DFT results

formula  space group  system  method  remark  result
Fe-Ni-Al compound Fe5NiAl6  Cmmm  -  EAM (force field)  without LO-TO splitting  top zone-centre optical mode 319 cm^-1
Zr3Mn3Ge2Si(10-10) surface  P-62m  5.7 Å film  HSE06  doubtful: it includes the strain energy of another functional's geometry  surface formation energy 2.25 J/m2
Hf-Pd-Ag compound HfPd2Ag  P4/mmm  (1 1 0) slab, 12.0 Å film  LDA (VWN)  -  average DOS within approximately ±0.2 eV of the Fermi level 0.409 states/eV per atom
Ir4Sb4Te3S  R3  -  MACE-MPA-0+D3(BJ) (machine-learned potential)  -  bulk modulus 149 GPa
Y3Ru2Au  P4/mmm  -  GGA-PBEsol  -  bulk modulus 113 GPa
LiAgMn2Zr2S8  Imm2  -  GGA-PBEsol  not the ground state  volume per atom 19.4 Å3/atom
Te2As2S  R-3m  free-standing 2D crystal, 2 layers  r2SCAN+D3(BJ)  -  conduction band minimum below the vacuum level 3.96 eV
barium bismuth oxide Ba3Bi4O12  Im-3  neutral bismuth interstitial, 38-atom cell  rev-vdW-DF2  -  average DOS within approximately ±0.4 eV of the Fermi level 0.088 states/eV per atom
Hf-Zr-Ag compound HfZrAg  I4mm  sodium incorporated on the zirconium sublattice, 1 in 9  PET-OMat-S (machine-learned potential)  -  substitutional energy 2.12 eV
Ta-Ni compound TaNi3  -  thin (0001)-oriented layer, about 13 Å thick, with Cu for the outermost Ni  GGA-PBEsol  -  average DOS within approximately ±0.2 eV of the Fermi level 1.003 states/eV per atom
rubidium lithium iron fluoride Rb2LiFeF6  Fm-3m  -  PBEsol+U  -  maximum spin magnetic moment on a single atom 4.263 μ_B
scandium rhodium cobalt boride ScRh2CoB  P4/mmm  -  r²SCAN  -  average DOS within approximately ±0.4 eV of the Fermi level 0.294 states/eV per atom; DOS spin polarization near EF -65.93 %; maximum spin magnetic moment on a single atom 1.198 μ_B